HSE06 run on rutile germanium(IV) oxide, vanadium-on-germanium substitution, charge -1, spin 1, about D2h symmetry, nucleus: V with 6 O at 1.97 Å, part of the defect and with the most spin (remark: not checked against measurements) finished: C_Q(⁵¹V) = 10.1 MHz, quadrupole asymmetry parameter = 0.09